DFT (r2SCAN) gives the (110) surface of LiLa4CuO8 (space group Cmmm) (ending in half a plane of Li over La, from the bulk band edges) an electron affinity of 2.31 eV.
r²SCAN+rVV10 gives Ba2 Hg1 S3 (001) (space group Pnma, No. 62) (Ba termination above S, from the bulk band edges) an electron affinity of 2.65 eV.
hybrid DFT (HSE06) gives Ir1 Sb2 (010) (space group P21/c, No. 14) (Sb termination above Ir, from the bulk band edges) an electron affinity of 4.40 eV.
hybrid DFT (HSE06) predicts that rock-salt SrO (100) (space group Fm-3m, No. 225) (SrO termination above SrO, from the bulk band edges) has an electron affinity of -0.25 eV. When SrO (Fm-3m) is measured, the electron affinity is 1 eV.
r²SCAN+rVV10 predicts that Mo1 Se8 W3 (0001) (space group P-6m2, No. 187) (Se termination above W, Se, Se and Mo, from the bulk band edges) has an electron affinity of 4.01 eV.
hybrid DFT (HSE06) predicts that Cr1 F1 In1 O4 (11-1) (space group C2/m, No. 12) (O (out of CrO) termination above Cr (out of CrO) and 2 O, from the bulk band edges) has an electron affinity of 6.13 eV.
hybrid DFT (HSE06) gives I3 La1 (001) (space group Cmcm, No. 63) (I termination above LaI, from the bulk band edges) an electron affinity of 4.08 eV.
DFT (r2SCAN) predicts that Au1 La1 O3 (110) (space group Pbcm, No. 57) (2 O termination above La, from the bulk band edges) has an electron affinity of 2.60 eV.
DFT (r2SCAN) gives Nb1 O5 Ta1 (001) (space group P21/c, No. 14) (2 O termination above Nb, from the bulk band edges) an electron affinity of 5.67 eV.
hybrid DFT (HSE06) predicts that the (10-1) surface of Fe3Al2Si3 (space group P-1) (ending in FeAl over Si, from the bulk band edges) has an electron affinity of 3.24 eV.
hybrid DFT (HSE06) predicts that Se1 Te1 Zn2 (10-10) (space group P3m1, No. 156) (ZnSe termination above ZnTe, from the bulk band edges) has an electron affinity of 4.08 eV.
r²SCAN+rVV10 predicts that Cd2 Cu1 Ga1 Se4 (101) (space group I-42m, No. 121) (half a layer of Cu termination above Se, from the bulk band edges) has an electron affinity of 4.75 eV.
hybrid DFT (HSE06) gives the (30-1) surface of Y2SnSe4 (space group C2/m) (ending in 2 Se over Y, from the bulk band edges) an electron affinity of 3.65 eV.
hybrid DFT (HSE06) gives the (110) surface of Cs2Ge2Se5 (space group C2/c) (ending in Se over Cs, from the bulk band edges) an electron affinity of 2.82 eV.
hybrid DFT (HSE06) gives B6 Cd1 H12 N4 O10 (110) (space group Fdd2, No. 43) (H (out of NH4B2O2) termination above half a layer of O, B, NH3B2O2 (out of NH4B2O2) and H2O2, from the bulk band edges) an electron affinity of 1.72 eV.
DFT (r2SCAN) gives the (22-1) surface of KHoW2O8 (space group C2/c) (ending in O over KWO, from the bulk band edges) (remark: 4f levels left out) an electron affinity of 3.10 eV.
hybrid DFT (HSE06) gives Ge5 S1 Te4 (010) (space group Imm2, No. 44) (Te termination above Ge, from the bulk band edges) an electron affinity of 3.94 eV.
hybrid DFT (HSE06) gives orthorhombic YFeO3 (100) (space group Pnma, No. 62) (2 O termination above Y, from the bulk band edges) an electron affinity of 3.23 eV.
r²SCAN+U gives a (110) slab of magnesiochromite (MgCr2O4) (half a layer of O termination above half a layer of Cr, half a layer of O and MgCrO2, from the bulk band edges) an electron affinity of 2.61 eV.
hybrid DFT (HSE06) predicts that double perovskite Ca2ScSbO6 (001) (Ca2O2 termination above 2 O, from the bulk band edges) has an electron affinity of 0.03 eV.
DFT (r2SCAN) predicts that chalcopyrite ZnGeAs2 (001) (half a layer of As termination above ZnGe, from the bulk band edges) has an electron affinity of 4.49 eV. In the lab, ZnGeAs2 (chalcopyrite, I-42d) shows an electron affinity of 4.2 eV.
r²SCAN+rVV10 predicts that Ba3 O1 Si1 (011) (space group Imma, No. 74) (half a layer of Ba termination above O, from the bulk band edges) has an electron affinity of 1.93 eV.
hybrid DFT (HSE06) predicts that a (121) slab of sinhalite (MgAlBO4) (O (out of Mg2BO3) termination above half a layer of O, 3 O, Mg2BO2 (out of Mg2BO3) and Al4B2O2, from the bulk band edges) has an electron affinity of 0.80 eV.
hybrid DFT (HSE06) predicts that the (0001) surface of Zn4InGaO7 (space group P63/mmc) (ending in half a plane of GaO over O, from the bulk band edges) has an electron affinity of 4.34 eV.